the cubic TiPtCuAl (110) surface (F-43m) (t_film = 8.6 Å) was studied in mTASK, where its WF equals 3.94 eV.

the tetragonal Hf2TaSi2 (100) surface (P4/mbm) (t_film = 16.9 Å) was studied in rMS-RPBEl, where its WF equals 3.79 eV.

Within r²SCAN, the (110) surface of FeCoZn (I4mm) (10.1 Å film) is found to have a WF of 4.96 eV.

Within PBEsol+SOC, the tetragonal Co2NiAl (100) surface (I-4m2) (t_film = 3.6 Å) is found to have a WF of 4.65 eV.

Within r2SCAN+D3(BJ)+SOC, the (11-20) surface of NbRuGe (P-6m2) (4.2 Å film) is found to have a WF of 4.54 eV.

Within GGA-PBEsol, the tetragonal MgLaSn (100) surface (P4/nmm) (t_film = 4.6 Å) is found to have a WF of 3.27 eV.

A (010) film of Pt5Ni (about 12 Å thick, with Cu for the outermost Pt) was studied in HSE06 (remark: doubtful), where its WF equals 4.13 eV.

Within HSE06, the cubic Ca3Ni4In4 (001) surface (I-43m) (t_film = 11.5 Å) is found to have a WF of 4.03 eV.

the tetragonal Sc5Al3 (110) surface (P4/mmm) (t_film = 11.0 Å) was studied in v2-sregTM, where its WF equals 3.46 eV.

Within GGA-PBEsol, the (101) surface of Ti3FeRh2 (P4/mmm) (8.4 Å film) is found to have a WF of 3.74 eV.

the orthorhombic Ca2Ir2Ni (100) surface (Immm) (t_film = 6.5 Å) was studied in GGA-PBEsol, where its WF equals 3.60 eV.

the monoclinic BaPtAuBi2 (100) surface (P21/m) (t_film = 10.0 Å) was studied in MVS, where its WF equals 3.69 eV.

Within GGA-PBEsol, a (100) film of ZrCoBC (about 10 Å thick (on the ordered crystal's own axes), with Pt for the outermost Co) is found to have a WF of 4.63 eV.

The (110) surface of Zr8Sn (I4/mmm) (6.8 Å film) was studied in HSE06, where its WF equals 3.80 eV.

Within r2SCAN+SOC, the hexagonal TiNbAlN (11-20) surface (P-6m2) (t_film = 6.0 Å) is found to have a WF of 3.45 eV.

Within SG4, a (001)-oriented film of AuBi (with a thickness of about 12 Å) is found to have a WF of 4.33 eV.

Within GGA-PBEsol, the tetragonal TaCoNi2 (100) surface (I-4m2) (t_film = 7.2 Å) is found to have a WF of 4.60 eV.

Within HSE06, a (11-20) film of ScVB4 (about 8 Å thick, with Ti for the outermost Sc) is found to have a WF of 5.09 eV.

Within rev-vdW-DF2, the tetragonal ZrV2Ru3 (110) surface (P4/mmm) (t_film = 8.4 Å) is found to have a WF of 4.57 eV.

Within LDA, a (10-10)-oriented film of Zr3Ir2PdAl3 (thickness ≈ 12 Å, indices referred to the ordered cell, Hf substituted for the outermost Zr) is found to have a WF of 3.99 eV.

the α-HfSb2 (010) surface (t_film = 18.7 Å) was studied in HSE06, where its WF equals 5.01 eV.

the rhombohedral Hf2ZnN (11-20) surface (R-3m) (t_film = 9.6 Å) was studied in LDA, where its WF equals 3.13 eV.

the tetragonal Hf4RhIn (110) surface (P4/mmm) (t_film = 9.1 Å) was studied in r²SCAN, where its WF equals 4.14 eV.

A (100)-oriented film of SrZn2Al2 (thickness ≈ 8 Å, indices referred to the ordered cell, In substituted for the outermost Al) was studied in GGA-PBEsol, where its WF equals 3.86 eV.